{"compound": "HfO2:Ba (6.25 cat%) in the monoclinic P21/c phase with compensating V_O on 3.12% of sites", "system": "ε_xx = ε_yy = 0% referred to the polar phase's (111) plane, this phase's own lowest-energy orientation, one SQS realization, Hf30Ba2O62", "method": "r²SCAN+rVV10", "remark": "the monoclinic phase is strongly distorted", "density [g/cm³]": 9.737, "effective IR-active phonon frequency [cm^-1]": 235}
{"compound": "scandium trialuminide", "space_group": "Pm-3m", "system": "randomly distributed substitutional Zr on Sc sites, 12% of Sc sites, equivalent to 2.9 per 100 total lattice sites", "method": "PBEsol", "density [g/cm³]": 3.23, "relative volume difference from the pristine crystal with the same number of sites (uncertain by 0.5 percentage points or more) [%]": -0.3}
{"compound": "Rh", "space_group": "Fm-3m", "system": "randomly placed Nb atoms on Rh sites, 12.0 per 100 lattice sites", "method": "PBEsol", "density [g/cm³]": 12.1, "relative volume difference from the pristine crystal with the same number of sites (uncertain by 0.5 percentage points or more) [%]": 3.6}
{"compound": "titanium disilicide", "space_group": "Fddd", "system": "randomly distributed substitutional Mo on Ti sites, 19% of Ti sites, equivalent to 6.2 per 100 total lattice sites", "method": "PBEsol", "density [g/cm³]": 4.58, "relative volume difference from the pristine crystal with the same number of sites (uncertain by 0.5 percentage points or more) [%]": -0.9}